LDA run on triclinic Cu4Mg4ScCa [No. 2] finished: average DOS within approximately ±0.4 eV of the Fermi level = 0.514 states/eV per atom
HISS run on Sr5Si2As [Fmmm], Ge substituting for As, 1 in 4 finished: average DOS within approximately ±0.4 eV of the Fermi level = 0.238 states/eV per atom
r2SCAN+SOC run on (110)-oriented tetragonal Mg4Sr surface [No. 87], 15.2 Å film finished: average DOS within approximately ±0.2 eV of the Fermi level = 0.559 states/eV per atom
r²SCAN run on (10-10)-oriented rhombohedral Ti3N surface [No. 167], 5.9 Å film finished: avg. NN distance rNN = 1.995 Å, separation of the film's two opposite outermost atomic planes = 4.347 Å, minimum interatomic distance = 1.916 Å
PBEsol run on trigonal CrTl2NaCl6 [No. 164] finished: CBM effective mass = 1.55 m_e
PBEsol run on Al2YbGe2, (0001) film, about 14 Å thick, with In for the outermost Al (remark: doubtful) finished: average DOS within approximately ±0.2 eV of the Fermi level = 1.252 states/eV per atom
r²SCAN run on cubic AgBC4N4 [No. 215], Se at the N position (Se_N), 1 in 16 finished: lattice constant a = 5.777 Å, mean separation between the doped site and its nearest neighbour (NN) = 1.687 Å
r²SCAN run on (001)-oriented tetragonal AlCr surface [No. 129], 11.6 Å film finished: surface energy = 1.3 J m⁻²
optB86b-vdW run on Pt2Se3Te [P2/m], Bi substituting for Te, 1 in 4 finished: average DOS within approximately ±0.4 eV of the Fermi level = 0.295 states/eV per atom
PBEsol run on Ti4MoWP4 [P4/m] finished: average DOS within approximately ±0.4 eV of the Fermi level = 0.595 states/eV per atom, G_Hill = 111.8 GPa, modulus of elasticity (Hill average) = 281.6 GPa, maximum zone-centre phonon frequency ω_max of the modelled cell = 402.9 cm⁻¹, mixing enthalpy with respect to P4/mbm Ti2WP2 and P4/mbm Ti2MoP2 = -0.894 meV/atom, VRH Poisson's ratio = 0.260
r²SCAN run on (100)-oriented orthorhombic CaCs2ClI3 surface [No. 71], 10.7 Å film finished: calculated bandgap = 4.4 eV
TASK run on rhombohedral Y2Se3 [No. 167] finished: harmonic mean of the directional hole effective masses = 0.563 m_e